First-principles data

## CuGaCOCl4 [P-1]
r2SCAN+rVV10 results
shear elastic modulus: 5 GPa
modulus of elasticity in tension: 12 GPa

## Hf2TaC3 [I4/mmm]
r2SCAN results
shear elastic modulus: 219 GPa
modulus of elasticity in tension: 519 GPa

## HfOSe [P213]
r2SCAN+rVV10 results
shear elastic modulus: 62 GPa
modulus of elasticity in tension: 164 GPa

## TiTe4 [P4/mcc]
r2SCAN+rVV10 results
shear elastic modulus: 24 GPa
modulus of elasticity in tension: 58 GPa

## CaAu8Al4 [I4/mmm]
r2SCAN results
shear elastic modulus: 30 GPa
modulus of elasticity in tension: 83 GPa

## Y3NiSb3 [I-4m2]
r2SCAN results
shear elastic modulus: 43 GPa
modulus of elasticity in tension: 108 GPa

## Ta3NbMn4Co8Sb8 [C2]
r2SCAN results
shear elastic modulus: 73 GPa
modulus of elasticity in tension: 188 GPa

## BC7 [P63/mmc]
r2SCAN+D4 results
shear elastic modulus: 105 GPa
modulus of elasticity in tension: 258 GPa